Within PBEsol+DMFT, a (101̄0)-oriented surface of hexagonal Mn₂Ge (#194) (3.6 Å film) is found to have a maximum long-time d-shell magnetic moment in the paramagnetic phase of 3.468 Bohr magnetons and a highest instantaneous on-site magnetic moment of the d electrons of 3.631 Bohr magnetons. A two-dimensional (2D) nanosheet of tetragonal Cu₂MoSe₄ (#121) (3 layers) was studied in DFT-LDA, where its m_e* equals 0.86 m_e. A (010)-oriented surface of orthorhombic CuPS (#62) (5.3 Å film) was studied in DFT (PBEsol), where its surface energy σ equals 0.49 J m-2. Within DFT (PBEsol), monoclinic ScMnCo₂C (#10) is found to have a mean density of states in a window of roughly ±0.4 eV centred on E_F of 0.767 states/eV per atom, a degree of spin polarisation around E_F of -44.18 % and a largest on-site spin moment of 1.099 Bohr magnetons. monoclinic In₈MgSe₇ (#8) (middle pair) was studied in HSE06 hybrid DFT (remark: doubtful: it includes the strain energy of another functional's geometry), where its pair interaction energy (negative = attractive) equals -0.727 eV. Within DFT (PBEsol), orthorhombic Sn₃Ge₅C₂ (#44) (remark: without LO-TO splitting) is found to have a highest optical phonon frequency at Γ of 480 cm-1. Within r2SCAN meta-GGA, V_Mg[0] (4-fold site) in monoclinic Mg₄PdBi (#15) (24-atom cell) is found to have a largest atomic shift in the host crystal of 0.310 Å. S_As (site 1 of 2) in orthorhombic In₄NAs₃ (#38) (1 in 12) was studied in r2SCAN+rVV10, where its mean density of states in a window of roughly ±0.4 eV centred on E_F equals 0.094 states/eV per atom. monoclinic YRuPbSi (#11) was studied in r2SCAN meta-GGA, where its volume equals 20.9 A^3/atom. Within DFT (PBEsol), Ta_Co[0] (8-fold site) in tetragonal Sc₃TaCo₄ (#123) (32-atom cell, from the pure elements) is found to have a defect formation energy of 2.93 eV. Within r2SCAN meta-GGA, Pb_Bi in monoclinic Cu₂BiO₄ (#15) (1 in 4) is found to have a ΔE_sub of 0.73 eV. Within r2SCAN meta-GGA, Pb_Sn in triclinic In₃SnBi (#2) (1 in 6) is found to have a ΔE_sub of -0.18 eV.